Computed values

Calculations on Br3 Cs2 Cu1 Fr2 in Cmmm with BLYP+SOC yield a Hill shear modulus of 4.23 GPa, a Young's modulus (Voigt–Reuss–Hill average) of 10.66 GPa, a frequency of the highest optical mode at Γ in the computed cell of 71.71 1/cm, a formation energy referenced to the Cmmm phases of Fr<sub>4</sub>CuBr<sub>3</sub> and Cs<sub>4</sub>CuBr<sub>3</sub> of 0.055 meV per atom, a Poisson's ratio (Voigt–Reuss–Hill average) of 0.259 and a longitudinal sound speed in the polycrystalline material of 1.866 km/s.

With DFT (PBEsol), we obtain for Hg1 Se2 Zn1 in Cm a Hill shear modulus of 20.03 GPa, a Young's modulus (Voigt–Reuss–Hill average) of 53.81 GPa, a Poisson's ratio (Voigt–Reuss–Hill average) of 0.344, a longitudinal sound speed in the polycrystalline material of 3.479 km/s, a transverse elastic wave velocity in the polycrystal of 1.699 km/s and a Debye characteristic temperature from elastic data of 193.4 K.

With DFT (PBEsol), we obtain for K3Ta2BiO9 in P-3m1 a Hill shear modulus of 109.5 GPa, a Young's modulus (Voigt–Reuss–Hill average) of 270.0 GPa, a C11 of 307.2 GPa, a C12 of 87.65 GPa and a C13 of 111.2 GPa.

With MACE-MPA-0 (machine-learned potential), we obtain for Pb2 S1 Se2 Sn2 Te1 in Cm a Hill shear modulus of 13.08 GPa, a Young's modulus (Voigt–Reuss–Hill average) of 34.11 GPa, a frequency of the highest optical mode at Γ in the computed cell of 159.4 1/cm, a formation energy referenced to the C2/m phases of PbSnSeTe and PbSnSeS of 4.677 meV per atom, a Poisson's ratio (Voigt–Reuss–Hill average) of 0.304 and a longitudinal sound speed in the polycrystalline material of 2.626 km/s.

With PET-OMAD-S (machine-learned potential), we obtain for Zr2Nb2CN3 in P4mm a Hill shear modulus of 144.7 GPa, a Young's modulus (Voigt–Reuss–Hill average) of 362.6 GPa, a C11 of 442.4 GPa, a C12 of 225.9 GPa, a C13 of 90.81 GPa and a C33 of 506.9 GPa.

With DFT (PBEsol), we obtain for MgPb2SnTe4 in P2/m a Hill shear modulus of 25.37 GPa, a Young's modulus (Voigt–Reuss–Hill average) of 64.35 GPa, a Poisson's ratio (Voigt–Reuss–Hill average) of 0.268, a longitudinal sound speed in the polycrystalline material of 3.345 km/s, a transverse elastic wave velocity in the polycrystal of 1.883 km/s and a Debye characteristic temperature from elastic data of 198.6 K.

Calculations on InGa2AlSbAs3 in Amm2 with DFT (PBEsol) yield a Hill shear modulus of 32.11 GPa, a Young's modulus (Voigt–Reuss–Hill average) of 81.69 GPa, a frequency of the highest optical mode at Γ in the computed cell of 320.4 1/cm, a formation energy referenced to the Amm2 phases of InGa<sub>2</sub>AlSb<sub>4</sub> and InGa<sub>2</sub>AlAs<sub>4</sub> of 38.99 meV per atom, a Poisson's ratio (Voigt–Reuss–Hill average) of 0.272 and an empirically estimated Vickers hardness of 4.849 GPa.

Calculations on Al5 As1 P4 in I-4m2 with PET-OMAD-S (machine-learned potential) yield a Hill shear modulus of 41.32 GPa, a Young's modulus (Voigt–Reuss–Hill average) of 105.7 GPa, a C11 of 143.5 GPa, a C12 of 34.82 GPa, a C13 of 61.06 GPa and a C33 of 116.3 GPa.

Calculations on Al5 As4 In2 Sb3 in R3m with DFT (PBEsol) yield a Hill shear modulus of 28.82 GPa, a Young's modulus (Voigt–Reuss–Hill average) of 74.06 GPa, a C11 of 99.58 GPa, a C12 of 38.36 GPa, a C13 of 32.00 GPa and a C33 of 112.9 GPa.

With rVV10, we obtain for Ga4 Ge4 S3 Te1 in Pm a Hill shear modulus of 19.43 GPa, a Young's modulus (Voigt–Reuss–Hill average) of 49.24 GPa, a frequency of the highest optical mode at Γ in the computed cell of 292.8 1/cm, a formation energy referenced to the R-3m phases of GaGeTe and GaGeS of 8.368 meV per atom and a Poisson's ratio (Voigt–Reuss–Hill average) of 0.267.

With PET-OMat-S+D3(BJ) (machine-learned potential), we obtain for Ba2 Mg6 N6 Sr1 in P-31m a Hill shear modulus of 68.61 GPa, a Young's modulus (Voigt–Reuss–Hill average) of 166.2 GPa, a frequency of the highest optical mode at Γ in the computed cell of 491.8 1/cm, a formation energy referenced to the P-3m1 phases of SrMg<sub>2</sub>N<sub>2</sub> and BaMg<sub>2</sub>N<sub>2</sub> of 11.91 meV per atom, a Poisson's ratio (Voigt–Reuss–Hill average) of 0.211 and a longitudinal sound speed in the polycrystalline material of 6.605 km/s.

Calculations on chalcopyrite BeSnAs<sub>2</sub> in I-42d with DFT (PBEsol) yield a Hill shear modulus of 42.56 GPa, a Young's modulus (Voigt–Reuss–Hill average) of 105.3 GPa, a C11 of 106.8 GPa, a C12 of 48.83 GPa and a C13 of 45.71 GPa.

With MACE-MPA-0 (machine-learned potential), we obtain for S3 Se5 Sn4 in Cm a Hill shear modulus of 20.65 GPa, a Young's modulus (Voigt–Reuss–Hill average) of 51.59 GPa, a frequency of the highest optical mode at Γ in the computed cell of 268.3 1/cm, a formation energy referenced to the Fd-3m phases of SnS<sub>2</sub> and SnSe<sub>2</sub> of 4.188 meV per atom, a Poisson's ratio (Voigt–Reuss–Hill average) of 0.249 and a longitudinal sound speed in the polycrystalline material of 3.494 km/s.

Calculations on Cd2 Na1 P2 Rb1 in P4mm with DFT (PBEsol) yield a Hill shear modulus of 15.02 GPa, a Young's modulus (Voigt–Reuss–Hill average) of 37.95 GPa, a C11 of 77.61 GPa, a C12 of 12.24 GPa and a C13 of 15.03 GPa.

Calculations on Al2 As2 Ca1 in R-3m with PET-OMAD-S (machine-learned potential) yield a Hill shear modulus of 39.63 GPa, a Young's modulus (Voigt–Reuss–Hill average) of 97.15 GPa, a C11 of 123.3 GPa, a C12 of 27.01 GPa, a C13 of 31.70 GPa and a C33 of 104.8 GPa.

Calculations on Al3 N6 Sc2 Y1 in P-3m1 with DFT (PBEsol) yield a Hill shear modulus of 146.6 GPa, a Young's modulus (Voigt–Reuss–Hill average) of 358.9 GPa, a C11 of 410.9 GPa, a C12 of 131.7 GPa, a C13 of 91.66 GPa and a C33 of 501.4 GPa.

With DFT (PBEsol), we obtain for Cd4 Hg2 Se1 Te5 in P3m1 a Hill shear modulus of 13.69 GPa, a Young's modulus (Voigt–Reuss–Hill average) of 37.09 GPa, a C11 of 65.09 GPa, a C12 of 33.96 GPa, a C13 of 29.36 GPa and a C33 of 68.51 GPa.

Calculations on C2 Hf1 N2 Nb3 in P3m1 with DFT (PBEsol) yield a Hill shear modulus of 168.8 GPa, a Young's modulus (Voigt–Reuss–Hill average) of 423.4 GPa, a C11 of 497.6 GPa, a C12 of 129.5 GPa, a C13 of 185.0 GPa and a C33 of 620.8 GPa.

With MACE-MPA-0 (machine-learned potential), we obtain for Be1 Mg3 Se4 in I-42m a Hill shear modulus of 23.68 GPa, a Young's modulus (Voigt–Reuss–Hill average) of 61.91 GPa, a C11 of 75.02 GPa, a C12 of 42.94 GPa, a C13 of 43.21 GPa and a C33 of 73.34 GPa.

With SevenNet-0+D3(BJ) (machine-learned potential), we obtain for Al4GeHfO10 in Amm2 a Hill shear modulus of 82.92 GPa, a Young's modulus (Voigt–Reuss–Hill average) of 216.7 GPa, a Poisson's ratio (Voigt–Reuss–Hill average) of 0.307, a longitudinal sound speed in the polycrystalline material of 7.634 km/s, a transverse elastic wave velocity in the polycrystal of 4.030 km/s and a Debye characteristic temperature from elastic data of 611.6 K.

With PET-MAD-S 1.6 (machine-learned potential), we obtain for O6 Pb1 Sn1 Y2 in R-3 a Hill shear modulus of 51.12 GPa, a Young's modulus (Voigt–Reuss–Hill average) of 133.7 GPa, a C11 of 221.6 GPa, a C12 of 108.3 GPa, a C13 of 55.44 GPa and a C33 of 178.4 GPa.

Calculations on As1 Ga4 In3 P6 in R3m with PET-OMat-S (machine-learned potential) yield a Hill shear modulus of 36.93 GPa, a Young's modulus (Voigt–Reuss–Hill average) of 93.05 GPa, a C11 of 118.0 GPa, a C12 of 40.15 GPa, a C13 of 32.35 GPa and a C33 of 135.9 GPa.

Calculations on Cd1 In1 P1 Te1 in R3m with DFT (PBEsol) yield a Hill shear modulus of 20.47 GPa, a Young's modulus (Voigt–Reuss–Hill average) of 54.21 GPa, a C11 of 81.63 GPa, a C12 of 35.55 GPa, a C13 of 33.03 GPa and a C33 of 96.33 GPa.

With SevenNet-0 (machine-learned potential), we obtain for As1 Fe1 Ga2 S3 in Cm (remark: not the ground state) a Hill shear modulus of 14.61 GPa, a Young's modulus (Voigt–Reuss–Hill average) of 36.78 GPa, a Poisson's ratio (Voigt–Reuss–Hill average) of 0.259, a longitudinal sound speed in the polycrystalline material of 3.454 km/s, a transverse elastic wave velocity in the polycrystal of 1.971 km/s and a Debye characteristic temperature from elastic data of 228.9 K.

With EAM (force field), we obtain for Ta2W4Ti in R-3m a Hill shear modulus of 102.7 GPa, a Young's modulus (Voigt–Reuss–Hill average) of 267.2 GPa, a C11 of 380.1 GPa, a C12 of 160.6 GPa, a C13 of 140.0 GPa and a C33 of 370.5 GPa.

With PET-OMAD-S (machine-learned potential), we obtain for Rh3 Y1 Zr2 in P4/mmm a Hill shear modulus of 34.39 GPa, a Young's modulus (Voigt–Reuss–Hill average) of 95.11 GPa, a C11 of 171.3 GPa, a C12 of 125.5 GPa, a C13 of 110.9 GPa and a C33 of 178.5 GPa.

Calculations on Ca2 Co1 O3 in P-3m1 with HSE06 hybrid DFT yield a Hill shear modulus of 61.57 GPa, a Young's modulus (Voigt–Reuss–Hill average) of 160.3 GPa, a C11 of 212.4 GPa, a C12 of 118.9 GPa, a C13 of 78.70 GPa and a C33 of 233.9 GPa.

With PET-OMAD-S (machine-learned potential), we obtain for In1 Lu1 Mg1 Sc1 in F-43m a Hill shear modulus of 22.37 GPa, a Young's modulus (Voigt–Reuss–Hill average) of 59.46 GPa, a C11 of 63.91 GPa, a C12 of 55.17 GPa, a C44 of 55.36 GPa and a Poisson's ratio (Voigt–Reuss–Hill average) of 0.329.

Calculations on LaTiAu2Zn in I-4m2 with SevenNet-l3i5 (machine-learned potential) yield a Hill shear modulus of 18.04 GPa, a Young's modulus (Voigt–Reuss–Hill average) of 50.45 GPa, a C11 of 93.52 GPa, a C12 of 78.07 GPa, a C13 of 71.50 GPa and a C33 of 121.1 GPa.

Calculations on Ca2CuB in R3m with SevenNet-l3i5 (machine-learned potential) yield a Hill shear modulus of 11.36 GPa, a Young's modulus (Voigt–Reuss–Hill average) of 29.24 GPa, a C11 of 61.61 GPa, a C12 of 12.88 GPa, a C13 of 9.88 GPa and a C33 of 30.14 GPa.

With DFT (PBEsol), we obtain for Cd3 Hg2 Mg1 S3 Te3 in P31m a Hill shear modulus of 13.49 GPa, a Young's modulus (Voigt–Reuss–Hill average) of 36.97 GPa, a frequency of the highest optical mode at Γ in the computed cell of 360.3 1/cm, a formation energy referenced to the P3m1 phases of MgCdSTe and HgCdSTe of 0.349 meV per atom, a Poisson's ratio (Voigt–Reuss–Hill average) of 0.370 and a longitudinal sound speed in the polycrystalline material of 3.332 km/s.

With PET-OMAD-S (machine-learned potential), we obtain for Al1 Ga1 S2 Te1 in Cc a Hill shear modulus of 19.83 GPa, a Young's modulus (Voigt–Reuss–Hill average) of 48.19 GPa, a frequency of the highest optical mode at Γ in the computed cell of 440.8 1/cm, a formation energy referenced to the I41md phases of Ga<sub>2</sub>S<sub>2</sub>Te and Al<sub>2</sub>S<sub>2</sub>Te of -0.228 meV per atom, a Poisson's ratio (Voigt–Reuss–Hill average) of 0.215 and a longitudinal sound speed in the polycrystalline material of 3.775 km/s.